First-principles data

When interstitial Ag in alpha-quartz germanium(IV) oxide is calculated with DD-RSH-CAM (remark: this charge state isn't settled), the d_NN(Ag–O) at q = +4 is 2.07 Å, the d_NN(Ag–O) at q = +3 is 2.12 Å, the d_NN(Ag–O) at q = +2 is 2.03 Å, the d_NN(Ag–O) at q = +1 is 2.21 Å and the d_NN(Ag–O) at q = 0 is 2.24 Å.
When an In atom (bonded to 6 O at 2.12 to 2.36 Å) in amorphous indium-gallium oxide (3:1 In:Ga) (defect-free, quenched sample 5) is calculated with LAK on r2SCAN geometries (remark: such values missed their lab check, which had only other elements; a learned potential made the glass), the quadrupole coupling constant C_Q of ¹¹⁵In is -154 MHz.
When Ga-site B complexed with a missing Ga atom in α-gallium mononitride (charge -2, C1 symmetry, local vibrational mode: the 3rd highest of 5 found about its light atoms, in a phonon gap) is calculated with HSE06 at r2SCAN's lattice (remark: its lab check passed, but had no case like this; the defect has a further local mode, which wasn't calculated), the harm. freq. is 442 cm^-1.
We ran r2SCAN+rVV10 on a Cl atom (bonded to Hf; Cl-Hf 2.33 Å) of intact adsorbed HfCl4 on fluorinated wurtzite ZnO(10-10) with 11.9 F per nm² (coverage 0.75 per nm²) (remark: the surface is metastable, as it has a lower form; at best metastable, as a reacted form is lower; a bond of the surface opens) and found that its height z (z = 0 at the top heavy atom of the adsorbate-free surface) is 2.6 Å.